First-principles data

At the DFT (r2SCAN) level, SbTiZn2 (I-4m2, tetragonal) (same cell size and shape as ZrZn2Sb) shows an electrical resistivity at 300 K of 43 micro-ohm cm.
At the DFT-PBEsol level, Mo3TaZr2 (P2/m, monoclinic) shows an electrical resistivity at 300 K of 20 micro-ohm cm.
According to DFT-PBEsol, Ti3B4 (Immm) has an electrical resistivity at 300 K of 13 micro-ohm cm.
At the DFT (r2SCAN) level, ordered Ta0.5Nb0.5W0.5Mo1.5 (Pm, monoclinic) (same cell size and shape as TaNbWRu3) shows an electrical resistivity at 300 K of 5 micro-ohm cm.